Simulation summary

Task: estimate the PBE result for ordered HfS0.5Se0.5Te in P3m1, trigonal (remark: doubtful: it includes the strain energy of another functional's geometry).
Answer: formation energy per atom -1.11 eV per atom

Q: What does PET-MAD-S 1.6 (machine-learned potential) give for YScN2 in P4/mmm, tetragonal?
A: The formation energy per atom is -2.02 eV per atom.

Q: What does r2SCAN+rVV10 give for ordered Ga0.5Al0.5N in R3m, rhombohedral (R3m configuration, 12% heteroatomic pairs) (remark: doubtful: it includes the strain energy of another functional's geometry)?
A: The formation energy per atom is -1.18 eV per atom.

Task: estimate the PBE+U result for Li2EuGaF7 in Imma, orthorhombic.
Answer: formation energy per atom -3.32 eV per atom

Q: What does RPBE give for SnSiGe2O8 in C2/c (remark: doubtful: it includes the strain energy of another functional's geometry)?
A: The formation energy per atom is -1.46 eV per atom.

Task: estimate the PBE result for AlTaO4 (aluminum tantalate) in I-4m2, tetragonal.
Answer: formation energy per atom -2.91 eV per atom

Task: estimate the optB86b-vdW result for ordered PtCoGe0.5Si1.5 in Pm, monoclinic (remark: doubtful: it includes the strain energy of another functional's geometry).
Answer: formation energy per atom -0.56 eV per atom

Q: What does PBEsol give for Hf3N2O3 in Cmc21?
A: The formation energy per atom is -2.77 eV per atom.

Q: What does r²SCAN give for Ba2PTaO6 in P4/mmm?
A: The formation energy per atom is -2.67 eV per atom.

Q: What does PBEsol give for TiVSi4 in Amm2, orthorhombic (remark: doubtful: it includes the strain energy of another functional's geometry)?
A: The formation energy per atom is -0.51 eV per atom.

Q: What does PBEsol give for Au3Ag2Cu7 in P-4m2, tetragonal?
A: The formation energy per atom is -0.01 eV per atom.

Q: What does PBEsol give for Nb6AlP in Pm-3, cubic?
A: The formation energy per atom is -0.35 eV per atom.

Q: What does PBEsol give for a freestanding sheet of CuF2 (copper(II) fluoride)?
A: The formation energy per atom is -1.43 eV per atom.

Q: What does PBE give for WTi2SnS8 in C2/m?
A: The formation energy per atom is -0.83 eV per atom.

Q: What does PBE give for Sn2Mg3As2O2 in I4/mmm, tetragonal (remark: doubtful: it includes the strain energy of another functional's geometry)?
A: The formation energy per atom is -0.87 eV per atom.

Q: What does MACE-MPA-0 (machine-learned potential) give for TaZnB4 in Pmmm, orthorhombic (remark: doubtful: it relaxed to a cell whose proportions differ from the given one's by over 8%)?
A: The formation energy per atom is -0.13 eV per atom.